First-principles data

Calculations on CrCdO6I (space group P-31c) (spins alternating (0001) planes) with HSE06 yield a calculated electronic band gap of 2.91 eV.
With r2SCAN, we obtain for NaCa₂GaO₄ (space group No. 121) a calculated electronic band gap of 3.61 eV.
With HSE06, we obtain for Ba₅Ga₅Sn (space group No. 187) (biaxially strained by +3.6% in the (0001) plane, cell otherwise fixed) a calculated electronic band gap of 0.00 eV.
With r2SCAN, we obtain for NaInHfF6 (space group P312) (+1% biaxial strain in the (10-10) plane) a calculated electronic band gap of 4.60 eV.
As measured, AlPO4 (phase not stated) has an optical gap of 8.1 eV. Calculations on AlPO₄ (space group No. 181) with r2SCAN yield a calculated electronic band gap of 6.25 eV.
With GW (G₀W₀@HSE06), we obtain for Ge₂H₆O₂S (space group No. 63) (-2.25% uniaxial deformation along [010]) a calculated electronic band gap of 5.66 eV.
Calculations on Ru₂CoAgAl₆ (space group No. 38) (at p = 10 GPa) with HSE06 yield a calculated electronic band gap of 0.00 eV.
Calculations on Co₄Ni₃Ag (space group No. 10) with PBEsol yield a calculated electronic band gap of 0.00 eV.